Simulation summary

DFT-HSE06 run on polar orthorhombic (Pca21) HfO2 with Ti on 12.5% of the cation sites, stress-free, one quasi-random Hf28Ti4O64 cell, single domain, axis 1 the long one and 3 along the polarization as counted from fluorite (remark: not checked against measurements; functionals disagree widely) finished: stress-form piezoelectric constant (e33) = -2.56 C m⁻²
CCSD(T)//PBE0-D3(BJ) run on the gas-phase reaction InCl2(NMe2) → InCl(NMe2) + Cl (remark: not checked against measurements) finished: bond dissociation enthalpy at 298 K = 357.6 kJ mol⁻¹